formula; space group; method; result
tetragonal LaPt₂As₂; No. 139; HISS; average DOS within approximately ±0.2 eV of the Fermi level 0.366 states/eV per atom
Al5P2AsBi2; I-4m2; PET-MAD-S 1.6 (machine-learned potential); "Voigt–Reuss–Hill shear modulus 34.71 GPa; aggregate Young's modulus Y (VRH) 87.55 GPa; elastic tensor component C11 109.8 GPa; elastic tensor component C12 27.78 GPa; elastic tensor component C13 45.21 GPa; elastic tensor component C33 93.72 GPa"
SnGe3S8; P1; DFT (PBEsol); "polycrystalline longitudinal sound velocity 3.279 km s⁻¹; transverse wave speed c_T in a polycrystalline solid 1.986 km s⁻¹; Debye temperature from elastic wave velocities 226.1 K"
monoclinic CsInSe₂; No. 15; r2SCAN meta-GGA; "lattice constant a 8.302 Å; cell length b 12.42 Å; lattice parameter c 6.662 Å; volumetric mass density 4.375 g/cm³; nearest-neighbor distance averaged over all atoms 2.900 Å; angle between the a and c axes of the conventional cell 116.3 °"